Compound	Symmetry	System	Functional	Remark	Result	experimental value
Be12Nb	No. 139	-	r2SCAN+D3(BJ)+SOC	-	DOS within ~0.4 eV of E_F 0.178 states/eV per atom	-
Mg2Cd2ZnTe5	I-4m2	neutral Te vacancy (next to 4 Cd), 50-atom cell, from the pure elements	r2SCAN+D3(BJ)-ATM	doubtful: it includes the strain energy of another functional's geometry	ΔE_f 2.95 eV	-
Na5AsO4Te	No. 129	-	MACE-MPA-0+D3(BJ) (machine-learned potential)	-	isotropic shear modulus μ (Hill approximation) 15.58 GPa; aggregate Young's modulus Y (VRH) 40.39 GPa; elastic stiffness coefficient c11 50.92 GPa; elastic stiffness coefficient c12 26.93 GPa; elastic stiffness coefficient c13 24.59 GPa; elastic stiffness coefficient c33 44.65 GPa	-
CaScS2	No. 166	V_Ca^× defect, 28-atom supercell, referenced to the pure elements	r2SCAN+D3(BJ)-ATM	-	ΔE_f 1.84 eV	-
MgCoO3	No. 148	-	AK13	-	largest local spin magnetic moment μ_spin 0.730 μB	-
stibnite Sb2S3	Pnma	V substituting for Sb (3-fold site), 1 in 16	r2SCAN+rVV10	-	theoretical max. energy gap near E_F 0.552 eV; theoretical energy gap between occupied and unoccupied states 0.552 eV	undoped Sb2S3 (antimonite, Pnma): band gap = 1.7 eV
HfFe4Pd	No. 216	V_Fe^× defect, 24-atom simulation cell	r2SCAN meta-GGA	-	DOS within ~0.4 eV of E_F 0.690 states/eV per atom; spin polarisation in the vicinity of the Fermi level -53.97 %; total magnetic moment per cell 36.48 μB; largest local spin magnetic moment μ_spin 2.788 μB	-
NbRuP(001) surface	No. 62	3.6 Å thick film	DFT (PBEsol)	-	theoretical band gap E_g 0.00 eV	-